Task: estimate the r2SCAN result for tetragonal SnIn4Mg5 in P4/mmm, tetragonal.
Answer: states at the Fermi level per eV per atom of its element (In 5s) 0.085, states at the Fermi level per eV per atom of its element (In 5p) 0.39, states at the Fermi level per eV per atom of its element (Sn 5s) 0.075 and states at the Fermi level per eV per atom of its element (Sn 5p) 0.45

Task: estimate the r2SCAN result for rhombohedral Pt9LaSr2 in R-3m, rhombohedral.
Answer: volume 19.2 Å³ per atom